Computed values

| Crystal | System | Theory | Remark | Result |
|---|---|---|---|---|
| (100) silicon with a 2×1 dimer reconstruction and every dimer atom singly F-terminated | etch step (*Si)CF3 + HF(g) → *SiF + CHF3(g) (HF breaking the last C-Si back bond; once the site has reacted with 2 F2; C in place of the reacting Si atom), simulation box with 1.18 nm² in-plane area | HSE06-D3(BJ)//r2SCAN+rVV10 with a CCSD(T) cluster correction | r2SCAN+rVV10 missed its lab check on barriers; may include the relief of strain in an etched pit | backward barrier from the surface-bound products 3.79 eV |
| near-interfacial V_O in an amorphous HfO2/InGa3Zn2O8 bilayer, both layers amorphous | 2.0 Å into the amorphous HfO2 from interface 1, total charge +1, reaction: H in the O vacancy → the vacancy + H on a nearby anion | HISS | one path at one site in one model; may include a change elsewhere in the stack; the products have a lower arrangement; not checked against measurements | barrier height for the reverse reaction 0.31 eV; ΔE = E_final − E_initial 1.41 eV |
| H-covered Ge(110) | reaction SnH4(g) + H* → SnH3* + H2(g) (exchange with a surface group; the two bonds swap partners) at a surface Ge atom, 1.36 nm² cell | rev-vdW-DF2//r2SCAN+rVV10 | not checked against measurements; other bonds change too; the product isn't quite the equation's | backward barrier from the adsorbed products 1.26 eV |
| bare tetragonal SrTiO3(001), SrO-ended | etch step *Sr + *OH + HF(g) → *Sr-F + H2O(g) (HF turning OH into H2O, with its F going to Sr; once the site has reacted with 1 HF), 1.21 nm² cell | ωB97M-V//r2SCAN+rVV10 | not checked against measurements; a higher saddle may lie on the way; a lower path may exist; the saddle covers only a later part of the step; the saddle covers only part of the step | backward barrier from the adsorbed product state 0.37 eV |
| O-precovered Mo(110) (0.5 ML, 3-fold hollows, 2×1 overlayer) | reaction WF6 → WF5* + F* (dissociative adsorption), slab model with a 1.12 nm² lateral cell | rev-vdW-DF2//r2SCAN+rVV10 | r2SCAN+rVV10 missed its lab check on barriers; a structure isn't fully relaxed; other bonds change too | activation energy for the back reaction 0.88 eV |
| uncovered Ru(0001) surface | reaction WCl4* → WCl3* + Cl* (further dissociation; following WCl5 → WCl4* + Cl*; the grafted W is bonded to four Ru of the surface), slab model with a 1.01 nm² lateral cell | RPBE//r2SCAN+rVV10 | not checked against measurements | activation energy for the back reaction 0.11 eV |
| hydroxylated anatase TiO2(001) with 4.7 terminal OH/nm² | reaction O-H* + AlMe3 → O-AlMe2* + CH4 (first ligand exchange), slab model with a 1.28 nm² lateral cell | RPBE//r2SCAN+rVV10 | r2SCAN+rVV10 missed its lab check on barriers; other bonds change too | backward barrier from the adsorbed products 1.39 eV |
| α-cristobalite SiO2 cut along the (101) plane and hydroxylated to 4.9 Q³ Si–OH groups per nm² | etch step (*O)3Sn(OH) + HCl(g) → (*O)3SnCl + H2O(g) (HCl replacing OH; Sn in place of the reacting Si atom), simulation box with 1.63 nm² in-plane area | HSE06-D3(BJ)//r2SCAN+rVV10 with a ωB97M-V cluster correction | r2SCAN+rVV10 missed its lab check on barriers; a higher saddle may lie on the way; the saddle covers only a later part of the step; the saddle covers only part of the step | backward barrier from the surface-bound products 0.22 eV |
| amorphous Si3N4 with 4.3 F and 4.3 NH per nm² | etch step (*N)3SiF + HCl(g) → (*N)2SiClF + *NH (HCl breaking the Si-N back bond), at the Si that starts bonded to F at 1.58, N at 1.73, N at 1.77 and N at 1.80 Å, whose 1.77 Å bond breaks, 1.16 nm² cell | r2SCAN+rVV10 | this method missed its lab check on barriers; a higher saddle may lie on the way; its edge-sharing tetrahedra may be unusually reactive; one patch of a glass that a learned potential made; one site of one small amorphous model; the saddle covers only a later part of the step; the saddle covers only part of the step; the surface is metastable, as it has a lower form | energy barrier for the reverse reaction 0.54 eV |
| bare TiN film surface, (100) orientation | reaction Ru(dmbd)(CO)3 → Ru(dmbd)(CO)2* + CO* (dissociative adsorption; dmbd = 2,3-dimethylbutadiene), slab model with a 1.16 nm² lateral cell | r2SCAN+rVV10 | this method missed its lab check on barriers; a further reaction gives a lower product | activation energy for the back reaction 0.28 eV |
| a Si dangling bond (backed by one Ge, one O and one Si) near the interface of HfO2/SiO2 on Si0.75Ge0.25(001) strained to Si | 0.6 Å into the Si0.75Ge0.25 from interface 1, the upper (001) face of Si0.75Ge0.25 against SiO2, total charge 0, reaction: Si• + HF → Si-F + H | RPBE | one path at one site in one model; the released atom ends up bonded, not free; not checked against measurements | barrier height for the reverse reaction 1.54 eV |
| an S vacancy near the interface of amorphous Al2O3 on monolayer MoS2 | 1.5 Å into the monolayer MoS2 from interface 1, total charge +1, reaction: H in the S vacancy → the vacancy + H on a nearby anion | HSE06+D3(BJ) | one path at one site in one model; an end point may not be fully relaxed; the path dips below its end; not checked against measurements | barrier height for the reverse reaction 2.56 eV; ΔE = E_final − E_initial -0.76 eV |
| fluorinated rutile SnO2(110), with 4.7 terminal F and 4.7 bridging F per nm² | etch step *SnF + *O + HF(g) + HF(g) → *SnF-F + *O-H + HF(g) (HF splitting its H-F bond over SnF and O, with a second HF as the proton's relay), simulation box with 1.29 nm² in-plane area | RPBE//r2SCAN+rVV10 | not checked against measurements; a higher saddle may lie on the way; other bonds change too; sensitive to the slab's thickness; the product isn't quite the equation's; the saddle covers only a later part of the step; the saddle covers only part of the step | backward barrier from the surface-bound products 0.09 eV |
| 2×1-reconstructed Si(001), otherwise H-terminated | reaction Si2H6(g) → SiH3* + SiH3* (dissociative adsorption; SiH3 goes to the Si atom and SiH3 to the Ga atom) at the two atoms of one dimer (bare Si and bare Ga), slab model with a 2.36 nm² lateral cell | HSE06-D3(BJ)//r2SCAN+rVV10 | r2SCAN+rVV10 missed its lab check on barriers; its electronic state is in doubt | activation energy for the back reaction 1.24 eV |
| an O vacancy near the interface of Al2O3 on Ga-terminated GaAs(001) | 0.1 Å into the amorphous Al2O3 from interface 1, the upper cation-terminated (001) face of GaAs against Al2O3, total charge +1, reaction: H in the O vacancy → the vacancy + H on a nearby anion | HISS | one path at one site in one model; the products have a lower arrangement; not checked against measurements | barrier height for the reverse reaction 0.57 eV; ΔE = E_final − E_initial 1.07 eV |
| AlN(0001) with a mixed 3:1 NH2:NH3 termination covering all outermost Al atoms | etch step *Al + *NH2 + HI(g) → *Al-I + NH3(g) (HI turning NH2 into NH3), simulation box with 1.00 nm² in-plane area | rev-vdW-DF2//r2SCAN+rVV10 | not checked against measurements; a higher saddle may lie on the way; the polar slab has an unscreened field; the saddle covers only a later part of the step; the saddle covers only part of the step; the saddle may be that of another motion | backward barrier from the surface-bound products 0.18 eV |
| SiO2/Si(110) interface | Si dangling bond (backed by three Si, a centre of the Pb family) near the interface, 0.9 Å into the Si from interface 1, total charge 0, reaction: Si• + H2O → Si-OH + H | RPBE | one path at one site in one model; the bonds that change differ from those named; the released atom ends up bonded, not free; not checked against measurements | barrier height for the reverse reaction 0.88 eV |
| Si dangling bond bonded to two C atoms and one N atom near the interface between nitrided SiO2 and 4H-SiC(11-20) | 0.6 Å into the 4H-SiC from interface 1, total charge 0, reaction: Si-H + H′2 → Si-H′ + HH′ | HISS | one path at one site in one model; an end point may not be fully relaxed; the same calculation in HSE06 missed its lab check | barrier height for the reverse reaction 2.00 eV |
| otherwise hydrogen-terminated Si(001) 2x1 surface with rebonded SB-type steps | reaction Ge2H6(g) → GeH3* + GeH3* (dissociative adsorption; GeH3 goes to the Ge atom and GeH3 to the Si atom) at two neighbouring rebonded atoms at a step's foot (bare Si and bare Ge), slab model with a 4.73 nm² lateral cell | r2SCAN+rVV10 | this method missed its lab check on barriers; other bonds change too; the product isn't quite the equation's | activation energy for the back reaction 1.12 eV |
| adsorbate-free amorphous HfO2 | etch step *HfBr2 + HBr(g) → *HfBr2-Br + H (on 1 O) (HBr splitting its H-Br bond; once the site has reacted with 2 HBr), periodic surface cell, 1.19 nm² in area | ωB97M-V//r2SCAN+rVV10 | not checked against measurements; a barrierless path may exist; a higher saddle may lie on the way; one patch of a glass that a learned potential made; other bonds change too; the product isn't quite the equation's | energy barrier for the back reaction 1.57 eV |
| an O vacancy near the interface of amorphous HfO2 on amorphous InGaZn4O7 | 6.7 Å into the amorphous InGaZn4O7 from interface 1, total charge +2, reaction: H in the O vacancy + H on a nearby anion → the vacancy + H2 | r²SCAN | one path at one site in one model; an end point may not be fully relaxed; may include a change elsewhere in the stack; not checked against measurements | barrier height for the reverse reaction 0.37 eV |
| normal O site near the interface of an amorphous HfO2 film on amorphous In3GaZn2O8 | 2.0 Å into the amorphous HfO2 from interface 1, total charge +1, reaction: O-H → H on another O, sought towards the channel's middle | r²SCAN | one path at one site in one model; the end differs between HSE06 and r2SCAN; not checked against measurements | barrier height for the reverse reaction 0.09 eV; ΔE = E_final − E_initial 1.06 eV |
| MgO(100) (clean surface) | etch step *OH + *OH → *O + H2O(g) (H2O forming from OH and a neighbouring OH; once the site has reacted with 2 HF), simulation box with 1.41 nm² in-plane area | r2SCAN+rVV10 | not checked against measurements; a higher saddle may lie on the way; the initial surface may have a lower form; the saddle covers only a later part of the step; the saddle covers only part of the step | backward barrier from the surface-bound products 0.61 eV |
| Ge dangling-bond center with three Ge-O back bonds near the interface of nitrided GeO2 on (001)-oriented Ge | 5.1 Å into the amorphous GeO2 from interface 1, total charge 0, reaction: Ge• + H2 → Ge-H + H | LC-ωPBE | one path at one site in one model; the end was held apart, and is no minimum; a doubtful saddle; no saddle lies above both ends; not checked against measurements | barrier height for the reverse reaction 0.00 eV |